Compound	Symmetry	Case	Method	Remark	Result
W2N	I4_1/amd	manganese on the tungsten site	PBEsol on r2SCAN geometries	not checked against measurements; the host's order may not be its lowest	dissolution energy of Mn with elemental bulk Mn and W as reference states -0.18 eV
(101)-oriented alpha-cristobalite SiO2 with 4.9 Q3 Si-OH surface sites per nm²	-	band of the bend of OH bonded to Si (mixed with the Si-O stretch of OH bonded to Si; motion of the slab's own bonds; 2 modes per cell) at the reacting site before the step O-HfI3* + H → O-HfI2* + HI (earlier: HfI4 binds at O-H and loses I as HI), A_cell = 1.6 nm²	r2SCAN+rVV10	such values missed their lab check in r2SCAN+rVV10; less sure, as it couples to atoms that were held	harmonic freq. (intensity-weighted avg.) 870 cm⁻¹
H_i in a-In-Si-Zn-O (In:Si:Zn = 3:1:2)	-	structure 6, 145 atoms per cell	HSE06 (relaxed in HSE06) + transition-state theory with r2SCAN prefactors	a learned potential made the glass; the activation energy is too high, to judge by measurements on In-Ga-Zn oxides	trap-limited defect diffusivity at 100 °C as log10(D in cm²/s), EF at the CBM, trapping in charge state -1 -16.1; trap-limited defect diffusivity at 200 °C as log10(D in cm²/s), EF at the CBM, trapping in charge state -1 -13.1; trap-limited defect diffusivity at 300 °C as log10(D in cm²/s), EF at the CBM, trapping in charge state -1 -11.1; trap-limited defect diffusivity at 400 °C as log10(D in cm²/s), EF at the CBM, trapping in charge state -1 -9.8
α-Al2O3	R-3c	molybdenum on the aluminum site, net magnetization 0 μB (q = +3), 1 μB (q = +2)	DFT-r2SCAN	such barriers missed their lab check, and real ones can be far lower	Eb,p (classical, CC diagram, q = +2 before capture) 0.01 eV; Eb (Marcus), hole capture, q = +2 0.01 eV
gaseous Ni(EtCp)(HCOO)	-	-	ωB97M-V//ωB97X-D3(BJ)	-	2S + 1 of the lowest-energy spin state 3
amorphous InGaZnO_x (In/Ga/Zn molar ratio 1/1/2)	-	Zn atom (bonded to 4 O; 3.42 Å from the defect) at interstitial H (charge -1; as H on metal; nearest metals Zn at 1.7 Å, Ga at 1.7 Å, Zn at 2.6 Å, Ga at 3.2 Å and In at 3.3 Å)	LAK on r2SCAN geometries	such values missed their lab check; a learned potential made the glass; usually not the lowest form at this charge; includes a lasting rearrangement of the glass	C_Q(⁶⁷Zn) -18.5 MHz
H abstraction from adsorbed BH2OC(CH3)(CHC(CH3)(O)), giving BHOC(CH3)(CHC(CH3)(O))* + H*, on Rh(100)	-	-	r2SCAN+rVV10//rev-vdW-DF2	not checked against measurements; a lower, chelated state may have been missed; a bond is so stretched that an adsorbate may be little more than its pieces	reaction energy with each species adsorbed separately -0.49 eV
polar Pca2₁ phase of Hf0.5Zr0.5O2 with 6.25 cat.% Si and 6.25 cat.% Ce	-	cell and ions relaxed to zero stress, single Hf14Zr14Si2Ce2O64 SQS cell	r2SCAN+rVV10	-	density (ρ) 7.847 g/cm^3; effective frequency of the polar lattice vibrations 279 cm⁻¹
amorphous In-Ga-O with In:Ga = 1:1	-	Ga atom (neighbours O at 1.85, 1.85 and 1.92 Å; H at 1.54 Å; nearest metal In at 3.04 Å; 1.54 Å from the defect) at interstitial H (charge -1; as H on metal; nearest metals Ga at 1.5 Å, Ga at 2.6 Å, Ga at 2.9 Å, In at 2.9 Å and Ga at 3.0 Å)	HSE06 on r2SCAN geometries	such values missed their lab check; a learned potential made the glass; usually not the lowest form at this charge; includes a lasting rearrangement of the glass	quadrupole interaction constant C_Q of the ⁷¹Ga nucleus -24.6 MHz; asymmetry parameter η of the electric field gradient tensor 0.29
HfO2 in the polar orthorhombic Pca2_1 structure with Al replacing 3.12% and Sc replacing 3.12% of the cations, charge-balanced by vacancies on 1.56% of the O sites	-	cell and ions relaxed to zero stress, single Hf30AlScO63 SQS cell	DFT-HSE06	not checked against measurements	a-axis lattice constant 5.243 Å; unit-cell parameter b 5.028 Å; cell parameter c 5.053 Å
O-covered W(110) (2×1, 0.5 ML, threefold hollows)	-	band of the C-H stretch of CH3 bonded to N (the lower in wavenumber of 2 such; one mode per cell) at the reacting site after the step SiMe3(NMe2) → SiMe3* + NMe2*, A_cell = 1.1 nm²	DFT-PBEsol	the product may have lower forms	mean bond length ⟨r⟩ of the stretching bonds 1.128 Å
GaAs(110) (bare)	-	band of the Ga-Cl stretch of Cl bonded to Ga (one mode per cell) at the reacting site after the step MoO2Cl2 → MoO2Cl* + Cl*, A_cell = 1.4 nm²	DFT-PBEsol	the product may have lower forms	harmonic normal-mode frequency 361 cm⁻¹